Calculated properties

DFT-LDA predicts that YAgAl (C2/m) has a N(E) within ~0.2 eV of EF of 0.592 states/eV per atom.